DFT results

formula	space group	system	theory	remark	result
beta-Ga2O3	-	(In_Ga + In_Ga) complex, charge 0, on the Ga site with 6 O at 1.94 to 2.07 Å, atom: In with 6 O at 2.07 to 2.21 Å, part of the defect	r²SCAN	-	net Bader charge on In in the ground state 1.97 e
In interstitial in a-Ta40W35Si25	-	relaxed from the largest voids, mean over sites	r²SCAN	a learned potential made the glass	Q_B(In), relaxed site -0.27 e; Bader volume of In at rest 17.9 Å3; magnetic moment on In at its relaxed site 0 Bohr magnetons; minimum interatomic distance to In at its resting site 2.55 Å
monoclinic HfO2(-111) hydroxylated to 2.3 bridged and 2.3 terminal OH groups/nm²	-	In atom (in C2H6In; bonded to 2 C, and to 2 O of the surface) of the adsorbed product of the step O-H* + InMe3 → O-InMe2* + CH4, coverage 0.76 per nm²	r²SCAN on r²SCAN+rVV10 geometries	the product may have lower forms	net Bader charge of the indium atom in the ground state 1.43 e; QTAIM charge of In in the presence of the core hole, including the hole's charge 1.84 e; Bader electrons gained by the adsorbate upon core-hole creation (overestimates the charge transfer) 0.22
InP	-	(Cd_In + N_P) complex, charge -1	r²SCAN	-	mean Bader charge on 3 In atoms at 2.8 Å from the defect centre 0.97 e; mean Bader charge on 3 P atoms at 3.3 Å from the defect centre -0.82 e; mean Bader charge on 5 P atoms at 4.2 Å from the defect centre -0.83 e; mean Bader charge on 5 In atoms at 4.4 Å from the defect centre 0.81 e; mean Bader charge on 3 P atoms at 5.0 Å from the defect centre -0.84 e
In interstitial in a-TiO2	-	charge +3, mean over cells	r²SCAN	a learned potential made the glass	Q_Bader(In) at the saddle point of the migration path 2.00 e; total spin moment at the transition state (TS) of the hop 0.0 Bohr magnetons; closest-atom distance from In in the transition-state configuration for migration 2.03 Å; transition-state strain energy of the glass matrix for migration 5.02 eV
hexagonal TaN	P-6m2	In diffusing by the vacancy mechanism, on N's site, paired with a vacancy of N	r²SCAN	a structure wasn't relaxed in its final electronic state	q_Bader(In) at the transition state -0.34 e; In magnetic moment at the saddle point 0.01 Bohr magnetons; transition-state relaxation volume 22.2 Å3; d_min(In-N) at the TS 2.10 Å; d_min(In-Ta) at the TS 2.39 Å
bare CoSi2(111), ending in a Si-Co-Si trilayer	-	In atom (bonded to 3 C, and to Co of the surface) of intact adsorbed InMe3, coverage 0.91 per nm²	r²SCAN on r²SCAN+rVV10 geometries	at best metastable, as a reacted form is lower	net Bader charge of the indium atom in the ground state 1.04 e; QTAIM charge of In in the presence of the core hole, including the hole's charge 1.29 e; Bader electrons gained by the adsorbate upon core-hole creation (overestimates the charge transfer) 0.66